Task: estimate the HSE06 result for CsAgCl2 (space group #127).
Answer: calculated least direct gap 3.75 eV